{"formula": "Ta2Mn3Si(10-10) slab", "sg": "P63/mmc", "case": "12.5 Å thick film", "xc": "HISS", "remark": "doubtful: the cells may be in different spin or electronic states, so their differences needn't come from the stated change", "net moment [μB per atom]": 1.2}